Computed values

CrMn2SbN [P4/mmm] by r²SCAN => formation energy per atom -0.36 eV atom⁻¹
V2Bi4O11 [P1] by r²SCAN => elastic stiffness C24 -1.3 GPa, elastic stiffness C25 -7.8 GPa, elastic stiffness C26 0.0 GPa, elastic stiffness C34 6.9 GPa, elastic stiffness C35 -2.4 GPa, elastic stiffness C36 -7.8 GPa
C14H14ClNO4 [P-1] by r²SCAN+rVV10 => principal EFG component Vzz at the N site -9.38 ×10²¹ V/m², EFG asymmetry parameter η at the N site 0.06, modulus of the nitrogen nuclear quadrupole coupling e²Qq/h 4.64 MHz, highest ν_NQR(N) 3.55 MHz, principal EFG component Vzz at the Cl site 34.8 ×10²¹ V/m², EFG asymmetry parameter η at the Cl site 0.23
Cu2CaO4 [I41/a] by r²SCAN => dE_g/dP 11.5 meV/GPa, calculated band-gap deformation potential dE_g/d ln V -1.44 eV, calculated logarithmic volume derivative of the minimum direct bandgap -2.27 eV, incompressibility K 125 GPa
Al2GaRh2NiTi3 [Amm2] by r²SCAN => imaginary part of the interband dielectric function at 0.5 eV 22, imaginary part of the interband dielectric function at 0.75 eV 35, imaginary part of the interband dielectric function at 1 eV 56, imaginary part of the interband dielectric function at 1.25 eV 44, imaginary part of the interband dielectric function at 1.5 eV 34, imaginary part of the interband dielectric function at 2 eV 27
GaRu3Y4 [P4/mmm] by r²SCAN => imaginary part of the interband dielectric function at 0.5 eV 50, imaginary part of the interband dielectric function at 0.75 eV 30, imaginary part of the interband dielectric function at 1 eV 27, imaginary part of the interband dielectric function at 1.25 eV 24, imaginary part of the interband dielectric function at 1.5 eV 19, imaginary part of the interband dielectric function at 2 eV 15
Pd6GaSe2 [I4mm] by r²SCAN => elastic stiffness C11 151 GPa, elastic stiffness C12 104 GPa, elastic stiffness C13 95.3 GPa, elastic stiffness C33 160 GPa, elastic stiffness C44 24.5 GPa, elastic stiffness C66 50.5 GPa
Sn2ZnNi9 [P4/mmm] by r²SCAN => V/N 12.1 Å^3/atom
Al3Ga4 [P63/m] by r²SCAN => CIELAB lightness 94, CIE 1976 a* coordinate 1, b* coordinate in CIELAB colour space -1, C* 2
VAgI4 [C2/m] by HSE => largest magnitude of the magnetisation integrated over one V-centred atomic sphere 2.08 μB
Ca2Ge(PO4)2·2H2O [P-1] by r²SCAN => shortest H–O distance 0.99 Å, shortest P–O distance 1.52 Å, shortest Ge–O distance 2.25 Å, shortest Ca–O distance 2.36 Å
Sc3As2Se [Immm] by r²SCAN => DOS at EF 0.30 per eV per atom
C20H30Cl2O2P2Pt [P-1] by r²SCAN with spin–orbit coupling => spin splitting ΔEVB 0.00 meV, valence-band spin-splitting coefficient α 0.00 eV Å, magnitude of the conduction-band spin splitting 0.00 meV, spin-splitting parameter α of the conduction band 0.00 eV Å
Al9Ru2Ca [P6/mmm] by r²SCAN => mean imaginary part of the interband dielectric function from 800 to 2500 nm 17
CoV2O6 [C2/c] by r²SCAN+U => Co 3d orbital occupancy per atom 7.1, normalized first moment of the occupied Co 3d projected density of states about the VBM -2.43 eV, V 3d orbital occupancy per atom 2.9, normalized first moment of the occupied V 3d projected density of states about the VBM -3.92 eV, O 2p orbital occupancy per atom 4.8, normalized first moment of the occupied O 2p projected density of states about the VBM -3.02 eV
Ga3PdScY2Ge2 [Amm2] by r²SCAN => Ge 4p orbital occupancy per atom 3.0, Ge 4p-band center vs. EF (occupied states) -3.24 eV
K2Se2O5 [P1] by r²SCAN => calculated smallest valence-to-conduction band separation at the same k-point 4.21 eV
Mg2Ca7N6 [C2/m] by r²SCAN => formation energy per atom -0.88 eV atom⁻¹
CsHgPo [Immm] by r²SCAN+rVV10 => reflectance at 450 nm 33 %, reflectance at 550 nm 27 %, reflectance at 633 nm 29 %, reflectance at 650 nm 29 %
PbSCl [C2/m] by HSE => calculated smallest valence-to-conduction band separation at the same k-point 2.20 eV, bandgap calculated with spin–orbit coupling (SOC) 1.90 eV, calculated min. direct gap (incl. SOC) 1.95 eV
TlKSiF6 [P312] by HSE => calculated Eg 6.74 eV
FeMn5Ta6 [Immm] by r²SCAN => elastic stiffness C44 93.7 GPa, elastic stiffness C55 154 GPa, elastic stiffness C66 93.0 GPa
BiRh4La [F-43m] by r²SCAN => Bi 6s orbital occupancy per atom 1.7, Bi 6s-band center vs. EF (occupied states) -11.32 eV, Bi 6p orbital occupancy per atom 2.9, Bi 6p-band center vs. EF (occupied states) -4.14 eV
PdPtCu [I4mm] by r²SCAN => modulus of the copper nuclear quadrupole coupling e²Qq/h 4.12 MHz, highest ν_NQR(Cu) 2.06 MHz
PtS2 (platinum disulfide) [R-3m] by r²SCAN+rVV10 => electron eff. mass (ab plane) 0.47 m0, me* along c 0.61 m0
Al6Ag4Ca [P-6m2] by r²SCAN => Ag 4d orbital occupancy per atom 9.7, Ag 4d-band center vs. EF (occupied states) -6.18 eV, Al 3p orbital occupancy per atom 2.4, Al 3p-band center vs. EF (occupied states) -3.73 eV
Fe2RbCsBr8 [P-1] by r²SCAN+U+rVV10 => Cs 5p orbital occupancy per atom 6.0, normalized first moment of the occupied Cs 5p projected density of states about the VBM -6.54 eV, Rb 4p orbital occupancy per atom 6.0, normalized first moment of the occupied Rb 4p projected density of states about the VBM -9.25 eV, Fe 3d orbital occupancy per atom 5.9, normalized first moment of the occupied Fe 3d projected density of states about the VBM -5.31 eV
Ca2AsPO7 [Cm] by r²SCAN => formation energy per atom -2.62 eV atom⁻¹
PuCl4 (plutonium tetrachloride) [P2/c] by r²SCAN+rVV10 => calculated Eg 0.94 eV
BaK8Se6 [I-42m] by r²SCAN+rVV10 => Bader volume averaged over K sites 21.5 Å3, Bader volume averaged over Ba sites 32.5 Å3, Bader volume averaged over Se sites 44.1 Å3
Cu3Ni3Te8 [R-3m] by HSE => largest magnitude of the magnetisation integrated over one Ni-centred atomic sphere 0.94 μB
C12H12AlCl2N [P21] by r²SCAN+rVV10 => N 2p orbital occupancy per atom 3.3, normalized first moment of the occupied N 2p projected density of states about the VBM -5.59 eV, H 1s orbital occupancy per atom 0.7, normalized first moment of the occupied H 1s projected density of states about the VBM -5.51 eV, Al 3p orbital occupancy per atom 0.9, normalized first moment of the occupied Al 3p projected density of states about the VBM -3.12 eV